We ran HSE06@PBE on GaAlAsP(010) surface (Cm) (17.7 Å thick film) and found that its ionization energy is 5.70 eV.

When Ga substituting for Hg in SrHg (Pm-3m) (1 in 16) is calculated with r²SCAN, the density of states within about 0.4 eV of the Fermi energy is 0.643 states/eV per atom.

We ran PBE+D3(BJ) on CdHgZr2P3Cl3 (Cm) and found that its average volume per atom is 22.6 Å^3/atom.

We ran HSE06 on In4SbAs3 (P-43m) and found that its computed Eg is 0.00 eV.